With PBE+U, we obtain for AgV2F7 in C2/c a mean atomic volume of 14.3 Å³/atom.
Calculations on WMo3S5Se3 in #156 (-0.8% biaxial strain in the (0001) plane) with DFT-PBEsol yield a computed minimum direct energy gap of 1.493 eV.
Calculations on Pt3TeSe5 in #8 with PBE+D3(BJ) yield an E_form of -0.37 eV/atom.
With DFT-PBEsol, we obtain for a nanosheet of BiSbTe3 a m_e* of 0.09 m_e.
With DFT (LDA), we obtain for H2TaNbO6 in R3 a reciprocal of the direction-averaged inverse hole effective mass of 1.040 m_e.
Calculations on 2H-SiC (+1.5% biaxial strain in the (0001) plane) with DFT-r2SCAN yield a wavenumber of the lowest-lying optical phonon at the Brillouin zone centre (negative if imaginary) of 269.9 cm-1.
Calculations on ZnCd2Cl6 in #12 with PBE+D3(BJ) yield a computed electronic band gap of 3.55 eV.
Experiment gives Cd (hcp, P63/mmc) a density of 8650 kg/m³, or 8.65 g/cm³ (293 K). Calculations on Cd in R-3m with DFT-PBEsol yield a lattice parameter a of 3.207 Å, a c of 7.110 Å, a calculated density of 8.845 g cm⁻³ and an average nearest-neighbour interatomic distance of 3.007 Å.
Calculations on ScBN2 in #59 with rev-vdW-DF2 yield a calculated density of 3.627 g cm⁻³, an average nearest-neighbour interatomic distance of 1.661 Å, a lattice parameter a of 2.833 Å, a lattice parameter b of 4.713 Å, a c of 5.745 Å and an average nearest-neighbor distance at the 3-coordinate Sc site of 2.061 Å.
With PBE+D3(BJ), we obtain for ordered InSe0.5S0.5 in #156 (at 3 GPa) a mean atomic volume of 25.6 Å³/atom.
With GLLB-SC, we obtain for Sc4ZnMgO8 in #216 a m_e* of 0.57 m_e.
Calculations on SbGaN2 in #156 with vdW-DF2 yield a mean atomic volume of 18.0 Å³/atom.
With SevenNet-0 (machine-learned potential), we obtain for PbGeCO in #160 (remark: without LO-TO splitting) a highest optical phonon frequency at Γ of 592 cm-1.
Calculations on GeBiSbS4 in #119 with SCAN yield a computed electronic band gap of 0.00 eV.
With MEAM (force field), we obtain for CsCl-type PdAl (-1.6% uniaxial strain along [110]) a wavenumber of the lowest-lying optical phonon at the Brillouin zone centre (negative if imaginary) of 248.2 cm-1.
With DFT-PBEsol, we obtain for Al2In2N3As in #6 (+3.38% shear strain between [100] and [010]) an average nearest-neighbour interatomic distance of 2.032 Å, a minimum first-shell coordination distance d_min of As of 2.343 Å and a d_max from As to its first coordination shell of 2.555 Å.